{"compound": "anticotunnite Li₂O", "system": "under uniaxial strain of +1.5% in the [001] direction", "method": "DFT-PBEsol", "energy relative to the unstrained cell [meV/atom]": 0.506, "uniaxial stress, positive in tension [GPa]": 1.980}
{"compound": "NdLa₃Te₄Cl₄", "space_group": "Pmm2, no. 25", "method": "DFT-HSE06", "largest spin moment on one atom [μB]": 2.880}
{"compound": "indium gallium phosphide (In₅GaP₆)", "space_group": "P3m1, no. 156", "method": "PET-OMat-S (machine-learned potential)", "formation energy [eV/atom]": -0.24}
{"compound": "LaPdSn2", "space_group": "Cmcm", "method": "DFT-PBEsol", "density of states within about 0.2 eV of the Fermi level [states/eV per atom]": 0.459}
{"compound": "ordered In₀.₅Al₀.₅N", "space_group": "C2/m, no. 12", "method": "DFT-r2SCAN", "hole mass (harmonic mean over directions) [m_e]": 0.589}
{"compound": "LaRuIrAsP", "space_group": "Imm2", "method": "BLYP", "density of states within about 0.4 eV of the Fermi level [states/eV per atom]": 0.536}
{"compound": "nickel tin antimonide (Ni₂SnSb)", "space_group": "P-6m2, no. 187", "system": "under biaxial strain of +2.25% in the (11-20) plane, other dimensions fixed", "method": "DFT-r2SCAN", "density of states within about 0.2 eV of the Fermi level [states/eV per atom]": 0.510, "mean Fermi velocity [10⁵ m/s]": 6.369, "energy relative to the unstrained cell [meV/atom]": 13.95, "mean in-plane stress, positive in tension [GPa]": 5.643}
{"compound": "Ni-Ag compound Ni₅Ag₃", "space_group": "Fmmm, no. 69", "method": "PBEsol+DMFT", "largest lasting moment of a d shell in the paramagnet [μB]": 0.463, "largest instantaneous moment of a d shell [μB]": 1.023, "mass enhancement of the quasiparticles": 3.083}
{"compound": "Ti-Mo compound Ti₅Mo", "space_group": "P-3m1, no. 164", "method": "MACE-MPA-0 (machine-learned potential)", "remark": "doubtful: the cell is unstable against strain in DFT", "bulk modulus [GPa]": 110}
{"compound": "Mo3Co2NiSi3", "space_group": "P3m1", "system": "-1% uniaxial strain along [1-100]", "method": "mBEEF", "density of states within about 0.2 eV of the Fermi level [states/eV per atom]": 0.549}
{"compound": "Ca6SO2Br6", "space_group": "P-31m", "method": "r²SCAN+D3(BJ)", "formation energy [eV/atom]": -2.57}
{"compound": "iron indium oxide (FeInO₄)", "space_group": "I4₁md, no. 109", "method": "DFT-PBEsol", "formation energy [eV/atom]": -1.18}
{"compound": "Ta-Re-Ga compound TaRe₂Ga", "space_group": "P4/mmm, no. 123", "method": "PET-OMat-S (machine-learned potential)", "formation energy [eV/atom]": -0.02}
{"compound": "Ru-Zn-Sn compound Ru₆Zn₅Sn", "space_group": "Cmmm, no. 65", "method": "PET-OMat-S (machine-learned potential)", "remark": "without LO-TO splitting", "highest zone-center phonon frequency [cm-1]": 245}
{"compound": "ordered Mg₂Sn₀.₅Si₀.₅O₄", "space_group": "P3m1, no. 156", "system": "under uniaxial strain of +1% in the [1-100] direction", "method": "DFT (LDA)", "mean electron effective mass [m_e]": 0.42}
{"compound": "Cr-Zn compound CrZn₃", "space_group": "I4/mmm, no. 139", "system": "opposite spins on successive (110) layers", "method": "DFT-PBEsol", "density of states within about 0.4 eV of the Fermi level [states/eV per atom]": 0.576, "largest spin moment on one atom [μB]": 2.638, "energy relative to the ferromagnetic start [meV per Cr atom]": 14.57}
{"compound": "C₆H₁₆Al₂Cl₄N₂", "space_group": "P-1, no. 2", "method": "TASK", "hole mass (harmonic mean over directions) [m_e]": 3.483}
{"compound": "chalcopyrite CuBSe₂", "system": "biaxially strained by +0.5% in the (100) plane", "method": "PET-OMat-S (machine-learned potential)", "energy relative to the unstrained cell [meV/atom]": 0.350, "mean in-plane stress, positive in tension [GPa]": 0.655}
{"compound": "CoAgSn6", "space_group": "R-3", "method": "AM05", "volume [Å³/atom]": 23.5}
{"compound": "strontium copper chromium sulfide (SrCuCrS₃)", "space_group": "Cmcm, no. 63", "system": "spin spiral with a rotation angle of 120°", "method": "DFT-HSE06", "remark": "doubtful: the k-mesh, or the interpolation on it, may be too coarse", "energy relative to the parallel start [meV per Cr atom]": 18.22}
{"compound": "hafnium vanadium tin sulfide (HfVSnS₆)", "space_group": "P3m1, no. 156", "system": "opposite spins on successive (10-10) layers", "method": "DFT (LDA)", "net magnetic moment [μB/atom]": 0.00}
{"compound": "Hg5STe4", "space_group": "Imm2", "method": "PET-OMat-S+D3(BJ) (machine-learned potential)", "formation energy [eV/atom]": -0.10}
{"compound": "BaNbAs2", "space_group": "P63/mmc", "method": "vdW-DF2", "density of states within about 0.2 eV of the Fermi level [states/eV per atom]": 0.796}
{"compound": "beryllium sulfide (BeS)", "space_group": "P4₂/mnm, no. 136", "method": "DFT-HSE06", "calculated smallest direct gap [eV]": 4.944}
{"compound": "Mn2Au3Al", "space_group": "P4mm", "method": "PBEsol+DMFT", "largest lasting moment of a d shell in the paramagnet [μB]": 3.817, "largest instantaneous moment of a d shell [μB]": 3.908}
{"compound": "Ru9Co", "space_group": "P-6m2", "method": "DFT-r2SCAN", "net magnetic moment [μB/atom]": 0.18}
{"compound": "beta-Li₃N", "system": "sheared by +1.5% between the [11-20] and [1-100] axes", "method": "HSE06+BSE", "refractive index at 589 nm with excitons": 2.579, "measured": "unstrained Li3N (P6/mmm): refractive index = 2.12 (at 589 nm)"}
{"compound": "V2ZrS4Te2", "space_group": "P-3m1", "system": "on the lattice of Hf2ZrS4Te2", "method": "rev-vdW-DF2", "density of states within about 0.2 eV of the Fermi level [states/eV per atom]": 0.676, "spin polarisation near the Fermi level [%]": 80.07, "largest spin moment on one atom [μB]": 1.368}
{"compound": "alpha-PbO2-type SnO₂", "space_group": "Pbcn, no. 60", "system": "biaxially strained by -4.5% in the (100) plane", "method": "DSH", "onset of strong absorption (10 per μm) [eV]": 5.905, "reflectance at 589 nm [%]": 9.037, "refractive index at 589 nm": 1.860, "extinction coefficient at 589 nm": 0.000, "refractive index at 193 nm": 2.123, "extinction coefficient at 193 nm": 0.229, "measured": "unstrained SnO2 (rutile, P42/mnm): refractive index = 2 (approximate)"}
{"compound": "Ge2C3", "space_group": "Imm2", "method": "rev-vdW-DF2", "density of states within about 0.2 eV of the Fermi level [states/eV per atom]": 0.161}
{"compound": "Co-Al-Pb compound Co₂AlPb₂", "space_group": "P-3m1, no. 164", "method": "DFT-PBEsol", "density of states within about 0.2 eV of the Fermi level [states/eV per atom]": 0.941, "shear modulus (Hill average) [GPa]": 21.55, "Young's modulus (Hill average) [GPa]": 57.86, "elastic constant C11 [GPa]": 141.5, "elastic constant C12 [GPa]": 61.25, "elastic constant C13 [GPa]": 37.33}
{"compound": "Sn2In2Te5", "space_group": "P3m1", "system": "P3m1 order with 36% unlike pairs", "method": "DFT-HSE06", "calculated band gap [eV]": 0.00}